First-principles data

formula  symmetry  system  method  remark  result
SrMg2Y  P4/mmm  -  BLYP  -  resistivity times mean free path, ρλ (in the basal plane) 15.55 10⁻¹⁶ Ω m²; resistivity times mean free path, ρλ (along c) 29.03 10⁻¹⁶ Ω m²
SiGe  P-6m2  shear strain of +2.4% between the [0001] and [11-20] directions  HSE06  -  mean distance to the nearest neighbour 2.387 Å; shortest distance from Ge to its first shell of neighbours 2.392 Å; longest distance from Ge to its first shell of neighbours 2.476 Å
TiHfGaAl  Pmmm  -  PBEsol  without LO-TO splitting  highest zone-center phonon frequency 312 cm-1
HfNi2Si2  I4/mmm  -  vdW-DF2  -  density of states within about 0.2 eV of the Fermi level 0.536 states/eV per atom
HfSnS4  P3m1  -0.75% biaxial strain in the (0001) plane  vdW-DF-C09  -  energy relative to the unstrained cell 1.284 meV/atom; mean in-plane stress, positive in tension -1.241 GPa
Mg4IrPdGe2  P-6m2  -  PBEsol  -  volume 17 Å³/atom
alpha-Sn  Fd-3m  (001) biaxial strain, ε = -2.4%  PBEsol  -  density of states within about 0.2 eV of the Fermi level 0.067 states/eV per atom; energy relative to the unstrained cell 8.540 meV/atom; mean in-plane stress, positive in tension -1.559 GPa
BaIrF6  R-3m  -  LDA  -  density of states within about 0.2 eV of the Fermi level 0.963 states/eV per atom; spin polarisation near the Fermi level -91.91 %; largest spin moment on one atom 0.676 μB
AlInGaBAs4  Pm  -  PBEsol+D4  -  calculated band gap 0.2 eV
W3Ge4  I4/mmm  -  HSE06  -  volume 15 Å³/atom
Cs2LiRhF6  P-3m1  -  r2SCAN  doubtful  mean electron effective mass 7.40 m_e
ZrTa2NbB4  Pmm2  -  LDA  -  density of states within about 0.2 eV of the Fermi level 0.247 states/eV per atom
Rb2CaMgSb2  P-4m2  -  PET-OMAD-S (machine-learned potential)  -  bulk modulus 20 GPa
InGa5Al2P8  R3m  -  LDA  -  mean electron effective mass 0.12 m_e
RbCsCaH4  I4mm  -  evGW0@r2SCAN  -  calculated band gap 6.2 eV
ZrTiV10  C2/m  -  PBEsol  -  density of states within about 0.4 eV of the Fermi level 1.628 states/eV per atom; shear modulus (Hill average) 23.56 GPa; Young's modulus (Hill average) 67.49 GPa; highest zone-centre vibration of the computed cell 265.8 cm⁻¹; Poisson's ratio (Hill average) 0.433; longitudinal speed of sound in a polycrystal 5.552 km/s